DFT results

PW6B95-D3(BJ)//ωB97X-D3(BJ) run on the gas-phase protolysis RhCl(CO)2 + H2O2 → Rh(OOH)(CO)2 + HCl (remark: the same calculation in ωB97M-V missed its lab check on transition metals' reaction enthalpies) finished: enthalpy of reaction at 298 K = 16.7 kJ mol⁻¹
PBE0-D3(BJ)//ωB97X-D3(BJ) run on dissociative electron attachment to gas-phase Rh(SiH3) giving SiH3⁻ and Rh (remark: not checked against measurements; a ground state's spin is unsure; an atom's spin-orbit lowering may be too small) finished: thermochemical threshold at 0 K = 1.47 eV
HSE06 on r²SCAN geometries run on amorphous In-Ga mixed oxide with a molar In-to-Ga ratio of 1:1, In atom (neighbours O at 2.08, 2.18, 2.20, 2.31 and 2.34 Å; H at 1.81 Å; nearest metal Ga at 3.10 Å; 1.81 Å from the defect) at an O vacancy holding one H (charge +1; as H on metal; the missing O was bonded to 3 In; nearest metals In at 2.0 Å, In at 2.2 Å, In at 2.5 Å, Ga at 3.4 Å and In at 3.4 Å) (remark: such values missed their lab check, which had only other elements; a learned potential made the glass) finished: nuclear quadrupole interaction constant C_Q(¹¹⁵In) = -212 MHz, EFG tensor asymmetry = 0.54
DFT-r2SCAN run on InGaZnO4 (amorphous, quench rate = 3 K/ps), Ga atom (bonded to 5 O at 1.87 to 2.09 Å), defect-free, quenched sample 3 (remark: such values missed their lab check; a learned potential made the glass) finished: ⁷¹Ga C_Q = -7.5 MHz, EFG tensor asymmetry = 0.75
PBEsol on HSE06 geometries run on diamond cubic Si (space group Fd-3m), Zn on Si's site next to Zn on Si's site, charge 0, spin 1, about D3d symmetry, nucleus: Si with 4 Si at 2.36 Å, 2.36 Å from the atom with the most spin, mean of 6 alike (remark: the ground state is unsure; probably depends on the cell's size; the isotropic part lacks core polarization) finished: isotropic hyperfine interaction with the ²⁹Si nucleus = 0.02 MHz, ²⁹Si anisotropic HFCC A_aniso (A∥ = A_iso + 2A_aniso) = -0.54 MHz
r²SCAN+rVV10 run on free-standing (011) slab of polar orthorhombic (Pca21) ZrO2 with 8 cation layers, polar axis c, with 1 × (O²⁻ added on the positive face and O²⁻ taken off on the negative face) per 38 Å² cell (remark: not checked against measurements; includes the effect of the field from its faces' net charge; it may have no barrier to the lower form; rough, as the bare film leaves this phase; only metastable) finished: E(film with charges on its faces) − E(bare film), per charge pair = 1.701 eV
B2GP-PLYP-D3(BJ)//ωB97X-D3(BJ) run on gas-phase dissociative electron attachment e⁻ + F3NO → NF3⁻ (much stretched) + O (remark: not checked against measurements) finished: thermochemical threshold at 0 K = 1.46 eV
r²SCAN+rVV10 with HSE06 band edges + a polaron self-interaction correction run on cristobalite-like GeSe2 (space group I-42d, No. 122), substitutional Mg on the Ge site (Mg_Ge) (remark: a charge may not be stable) finished: (0/−) level relative to the valence band maximum = 0.91 eV, (0/−) level's depth below the conduction band minimum = 1.47 eV, (−/2−) level relative to the valence band maximum = 0.92 eV, (−/2−) level's depth below the conduction band minimum = 1.45 eV
ωB97M-V/C-PCM//B3LYP-D4 run on HF-induced Si–O bond scission in Si(CH3)(OH)2–OH (low-k OSG cluster model) in water, 3 further explicit waters, etchant at 1 mol/L, associative path (remark: this method missed its lab check; in ωB97M-V/SMD it lies below a neighboring minimum, so is no barrier from that side) finished: free energy of the second transition state (2 hydrogen transfers) with respect to the isolated reactants at 25 °C = 68.3 kJ mol⁻¹, Gibbs free energy of TS3 (Si-O bond cleavage) relative to the separated reactants at 25 °C = 24.4 kJ mol⁻¹
r²SCAN+rVV10 run on NH2/NH-terminated β-Si3N4(0001) (6.0 NH2 nm⁻², 6.0 NH nm⁻²), reaction N-H* + SiMe3(NMe2) → N-SiMe3* + HNMe2 (first ligand exchange), 1.50 nm² cell (remark: this method missed its lab check on barriers) finished: ΔE‡ (from the adsorbed state) = 1.60 eV, transition-state energy relative to the separated reactants = 1.08 eV, reverse reaction barrier relative to the adsorbed product state = 1.80 eV, effective energy barrier including the desorption step (largest climb from any state to any later state) = 1.60 eV
ωB97X-D3(BJ) run on gaseous InFI⁻, singlet, anion of: fluoroiodoindium finished: harmonic wave number ν̃ of vibration 1 of 3 in order of increasing energy = 92 cm^-1, harmonic wave number ν̃ of vibration 2 of 3 in order of increasing energy = 143 cm^-1, harmonic wave number ν̃ of vibration 3 of 3 in order of increasing energy = 440 cm^-1
RPBE//rev-vdW-DF2 run on atomic Ru adsorbed on Ru(10-11) (remark: the same calculation in rev-vdW-DF2 missed its lab check) finished: E_f vs. bulk Ru = 0.70 eV